DFT results

formula  case  method  remark  mean H-Zr ICOHP (added H bonded to 1 Zr) [eV]  mean H-Zr bond order ICOBI (added H bonded to 1 Zr)
initially clean ZrN(100) after adsorption of 2.4 H atoms per nm²  A = 0.84 nm² per surface cell  r2SCAN+rVV10  from a provisional projection  -3.61  0.70